DFT results

Compound; Space group; System; Method; Shear modulus [GPa]; Elastic modulus (E) [GPa]; lab value
monoclinic FrCuNpTe3; P2_1/m; -; r2SCAN+rVV10; 11; 29; -
tetragonal Nd3Ni2B2N3; I4/mmm; -; DFT (PBE); 85.8; 218; -
cubic strontium titanate; Pm-3m; nonmagnetic calculation; DFT (PBE); 109; 269; "SrTiO3 (Pm-3m): Young's modulus = 267 GPa; SrTiO3 (cubic perovskite, Pm-3m): shear modulus = 117 GPa"
tetragonal Ti2Ta4Ni3; I4/mcm; -; r2SCAN meta-GGA; 53; 146; -
LiVB4; P6/mmm; -; r2SCAN meta-GGA; 128; 301; -
tetragonal GdPd6Bi; P4/mmm; -; r2SCAN meta-GGA; 50; 135; -
trigonal Li2SrEuP2; P-3m1; -; r2SCAN meta-GGA; 41.3; 97; -
orthorhombic AuSiAsTe; I2_12_12_1; -; r2SCAN+rVV10; 25; 66.7; -
trigonal vanadium dioxyfluoride; P3_2; -; r2SCAN+U; 47.8; 120; -
orthorhombic Cr2CoB2; Immm; -; r2SCAN meta-GGA; 186; 443; -
rhombohedral NaLi2Pt2Zn3; R3m; -; r2SCAN meta-GGA; 24; 65; -
hexagonal NaSrSb; P-62m; -; r2SCAN meta-GGA; 24; 57; -
tetragonal Zr2Cu; -; -; DFT (PBE); 47; 122; -
orthorhombic Pd2HgGe; Cmcm; -; r2SCAN meta-GGA; 26; 72; -
rhombohedral GdAl2C; R-3m; -; r2SCAN meta-GGA; 49; 124; -
tetragonal EuNiAl4Si2; P4/mmm; -; r2SCAN meta-GGA; 62; 153; -
Sc2NiAl4Si2; I4/mmm; -; r2SCAN meta-GGA; 68; 169; -
cubic PdPtCuZn; F-43m; -; r2SCAN meta-GGA; 64; 171; -
orthorhombic Mg2InO2(BO3); Cmc2_1; -; r2SCAN meta-GGA; 65; 172; -
Bi3Fe5O12 garnet; -; -; r2SCAN+U; 56; 147; -
rhombohedral Zn8(ClO4)(NO3)15; R3; -; r2SCAN+rVV10; 11; 28; -
orthorhombic RbBeP; Cmce; -; r2SCAN+rVV10; 23; 58; -
KZr2Ga2Te2; I4/mmm; -; r2SCAN meta-GGA; 29; 73; -
Ni5Ga3; Cmmm; -; DFT (PBE); 64; 169; -